Computed values

formula  space group  case  method  result  experimental value
rhombohedral Ti2Ni2AlP  No. 160  -  r2SCAN meta-GGA  average electron effective mass 0.98 m_e  -
tetragonal CuO  No. 131  -  DFT (PBE)  unit-cell edge length a 2.944 angstrom; cell parameter along the c axis 5.160 angstrom; volumetric mass density 5.907 g/cm^3; mean nearest-neighbour distance 1.957 angstrom; shortest Cu–neighbor distance in the first coordination shell 1.957 angstrom; largest Cu–ligand distance in the first coordination shell 1.957 angstrom  CuO (monoclinic, C2/c): density 6.4 g/cm³ (298 K)
rhombohedral SnHgS2  No. 160  -  DFT-LDA  orientationally averaged effective hole mass (harmonic average) 0.753 m_e  -
orthorhombic MgSiN2  -  +4.5% [010]/[001] shear strain  PET-OMat-S (machine-learned potential)  strain energy per atom 8.506 meV atom⁻¹; shear component of the stress tensor 5.569 GPa  -
rhombohedral ZnSnBi2  No. 160  -  LDA+SOC  mean density of states in a window of roughly ±0.2 eV centred on EF 0.170 states/eV per atom; Fermi-surface average of vF 5.557 10⁵ m/s  -
GaSe  -  2D form  DFT (PBE)  orientationally averaged effective hole mass (harmonic average) 2.851 m_e; in-plane ⟨Y2D⟩ 65.97 N/m  -
trigonal B2AlAsSb2  No. 156  -  DFT (PBE)  theoretical minimum direct energy gap 1.246 eV  -
orthorhombic InHgO  No. 67  P = 9 GPa  SCAN  mean density of states in a window of roughly ±0.4 eV centred on EF 0.316 states/eV per atom  -